Calculated properties

According to r2SCAN+rVV10, Nb1 S6 Ta2 (P6<sub>3</sub>/mcm) has a crystal density of 6.10 g cm⁻³, an energy relative to competing phases of -2 meV atom⁻¹, an E<sub>coh</sub> per atom of 5.87 eV per atom and a DOS at the Fermi level of 0.26 per eV per atom. At the r2SCAN+rVV10 level, Br2 Sn1 (Fm-3m) shows a crystal density of 4.90 g cm⁻³ and an E<sub>coh</sub> per atom of 2.88 eV per atom. Measurements on Br2 Sn1 (Pnma) find a density of 4.923 g/cm³ and a cohesive energy of 2.71 eV per atom (heats of formation). According to DFT-PBE, N4 Zr3 (I4/mmm) has a crystal density of 5.92 g cm⁻³, an energy relative to competing phases of 196 meV atom⁻¹, an E<sub>coh</sub> per atom of 7.01 eV per atom and a DOS at the Fermi level of 0.22 per eV per atom. When N4 Zr3 (phase not stated) is measured, the density is 5.9 g/cm³. At the rev-vdW-DF2 level, TaRuSb (F-43m) shows a crystal density of 11.48 g cm⁻³ and an energy relative to competing phases of -53 meV atom⁻¹.